Calculated properties

| Formula | Symmetry | Case | Method | Energy per atom referenced to the NiAs-type structure [meV atom⁻¹] |
|---|---|---|---|---|
| zirconium mononitride | P6_3/mmc | initial structure: wurtzite | PET-OMAD-S (machine-learned potential) | -171.2 |